Formula, Case, Method, Remark, Initial-state ΔBE(O 1s) vs. the O mean in the defect-free film [eV], Initial-state O 1s core-level binding energy shift relative to the same atom in the defect-free structure [eV]
low-density amorphous InGaZnO₄ (5.24 g/cm³), "O atom (bonded to 2 In and 2 Zn; 3.10 Å from the defect) at interstitial H (charge -1; as H on metal; nearest metals In at 1.8 Å, In at 1.9 Å, Zn at 2.8 Å, Zn at 3.0 Å and Zn at 3.3 Å)", r2SCAN, "not checked against measurements; a learned potential made the glass; usually not the lowest form at this charge; includes a lasting rearrangement of the glass; without the cell's charged background, about 0.2 eV higher per unit of positive charge; with the core hole its sign may differ", -0.02, -0.15